Computed values

compound  case  theory  remark  result
isolated P adatom on Mo(110)  -  GGA-PBEsol  not checked against measurements  energy of adsorption from the free atom (negative for stable adsorption) -6.221 eV
non-crystalline HfO$_2$ with 6.7 surface OH groups per square nanometer  reaction PCl3 → PCl2* + Cl*, surface cell area 1.19 nm²  HSE06-D3(BJ)//r2SCAN+rVV10  r2SCAN+rVV10 missed its lab check on barriers; an unconfirmed saddle; one patch of a glass that a learned potential made; other bonds change too  activation barrier from the adsorbed state 0.41 eV; transition-state level, with the zero of energy at the separated reactants -0.55 eV